| Crystal | Symmetry | System | Functional | Remark | Result |
|---|---|---|---|---|---|
| CaLa2Si2 | P4/mbm | Ge substituting for Si, 1 in 12 | GGA-PBEsol | - | near-Fermi-level density of states (DOS, window half-width ≈ 0.4 eV) 0.610 states/eV per atom |
| YSi | P21/m | - | GGA-PBEsol | - | compression modulus 96 GPa |
| As1 Ge1 N1 Sr2 (010) surface | P2_1/m | 3.9 Å thin film | r²SCAN | - | electron affinity χ 2.79 eV |
| ordered MoSe0.5Te1.5 | Pm | - | HSE06+D3(BJ) | doubtful: it includes the strain energy of another functional's geometry | heat of formation -0.37 eV per atom |